- Mo3CP2 (R32): DFT (PBEsol) formation enthalpy -0.40 eV/atom
- Zr2Ag3Ge (Pmm2): r²SCAN+SOC formation enthalpy -0.19 eV/atom
- PtAl7 (Fm-3m): r2SCAN meta-GGA formation enthalpy -0.26 eV/atom
- Y3Au2 (Cmmm): SOGGA formation enthalpy -0.62 eV/atom
- CaCdPH (R-3m): DFT (PBEsol) formation enthalpy -0.61 eV/atom
- MnNi2O6 (P-31m): r²SCAN+rVV10 formation enthalpy -1.27 eV/atom
- SrSnS3 (Pnma): DFT (PBEsol) formation enthalpy -1.09 eV/atom
- LiCaRuGa3 (R3m): r2SCAN meta-GGA formation enthalpy -0.40 eV/atom
- LuNbO4 (F-43m): HSE06 hybrid DFT formation enthalpy -3.07 eV/atom
- Ta2RuRh (Fm-3m): DFT-LDA (remark: doubtful: it includes the strain energy of another functional's geometry) formation enthalpy -0.22 eV/atom
- CaPdPtGe2 (I-4m2): HSE06 hybrid DFT (remark: doubtful: it includes the strain energy of another functional's geometry) formation enthalpy -0.81 eV/atom
- In2Ga3Sb2As3 (Imm2): HSE06 hybrid DFT formation enthalpy -0.30 eV/atom
- Ga6AlN7 (R3m): r2SCAN meta-GGA formation enthalpy -0.78 eV/atom
- Na2InScS4 (P-3m1): DFT (PBEsol) formation enthalpy -1.34 eV/atom
- SnZrS2Te2 (Cm): rVV10 formation enthalpy -0.74 eV/atom
- ZrNbN2 (Pmma): HSE06 hybrid DFT formation enthalpy -1.48 eV/atom
- Co3Pt6Cu2Ni (C2/m): HSE06 hybrid DFT formation enthalpy -0.32 eV/atom
- ScAg5 (P4/mmm): PET-OMat-S (machine-learned potential) formation enthalpy -0.11 eV/atom
- La2YLuPSbBi2 (Pm): DFT (PBEsol) formation enthalpy -1.10 eV/atom
- Zn4SSe2Te (P-4m2): PET-OMat-S (machine-learned potential) formation enthalpy -0.65 eV/atom
- Hf2RhAg3 (P4mm): DFT-LDA (remark: doubtful: it includes the strain energy of another functional's geometry) formation enthalpy -0.30 eV/atom
- MgBe2ZnSe3S (Cm): DFT (PBEsol) formation enthalpy -0.87 eV/atom
- YPO2F2 (P-4m2): optB88-vdW formation enthalpy -2.66 eV/atom
- In5AlP6 (P3m1): r²SCAN+rVV10 formation enthalpy -0.39 eV/atom